Computed values

* CSi2 (Imma): PET-MAD-S 1.6 (machine-learned potential) G_VRH 81.27 GPa, VRH-averaged elastic modulus E 206.0 GPa
* NbWCO (Pmma): PET-MAD-S 1.6 (machine-learned potential) G_VRH 84.91 GPa, VRH-averaged elastic modulus E 228.0 GPa, νH 0.342, polycrystalline longitudinal sound velocity 5.586 km/s, vt (polycrystal) 2.735 km/s, elastic-constant Debye temperature TD 409.4 K
* MnFe (Pm-3m): PET-OMat-S (machine-learned potential) G_VRH 80.52 GPa, VRH-averaged elastic modulus E 215.4 GPa, single-crystal elastic constant C11 275.4 GPa, single-crystal elastic constant C12 193.4 GPa, single-crystal elastic constant C44 126.3 GPa, νH 0.337
* TlInS2-III (P6_3/mmc): SevenNet-0 (machine-learned potential) G_VRH 16.66 GPa, VRH-averaged elastic modulus E 44.13 GPa, single-crystal elastic constant C11 65.59 GPa, single-crystal elastic constant C12 31.61 GPa, single-crystal elastic constant C13 27.55 GPa, single-crystal elastic constant C33 72.77 GPa
* VZrTi2Si8 (Amm2): PET-MAD-S 1.6 (machine-learned potential) G_VRH 97.32 GPa, VRH-averaged elastic modulus E 234.1 GPa, νH 0.203, polycrystalline longitudinal sound velocity 7.668 km/s, vt (polycrystal) 4.681 km/s, elastic-constant Debye temperature TD 632.4 K
* NaCuS (P4/nmm), on the lattice of NaCuSe: LDA G_VRH 18.26 GPa, VRH-averaged elastic modulus E 44.13 GPa, single-crystal elastic constant C11 74.11 GPa, single-crystal elastic constant C12 7.08 GPa, single-crystal elastic constant C13 13.99 GPa, single-crystal elastic constant C33 27.75 GPa
* Ag3Zn3Sn2 (Pmm2): PET-OMat-S (machine-learned potential) G_VRH 9.77 GPa, VRH-averaged elastic modulus E 27.77 GPa, νH 0.422, polycrystalline longitudinal sound velocity 3.000 km/s, vt (polycrystal) 1.102 km/s, elastic-constant Debye temperature TD 138.3 K
* TiIr4Al (F-43m): MACE-MPA-0 (machine-learned potential) G_VRH 59.00 GPa, VRH-averaged elastic modulus E 163.2 GPa, single-crystal elastic constant C11 284.8 GPa, single-crystal elastic constant C12 207.7 GPa, single-crystal elastic constant C44 78.44 GPa, νH 0.383